Computed values

Crystal & Space group & System & Functional & Result \\
\hline
Ca3Cu3Ga6Sn2Si & C2 & at 3 GPa & PBEsol & volume 18.4 Å³ per atom \\
InAl5NAs5 & P3m1 & - & PBEsol & formation energy -0.26 eV per atom \\